Calculated properties

ordered GaSe0.625S0.375 (space group P3m1), +0.5% biaxial strain in the (0001) plane
functional: HSE06@PBE
calculated Eg^dir: 1.782 eV

ferroelectric orthorhombic HfO2, -1.5% biaxial strain in the (001) plane
functional: HSE06@PBE
calculated Eg^dir: 6.486 eV
measured: unstrained HfO2 (phase not stated): smallest direct gap 5.9 eV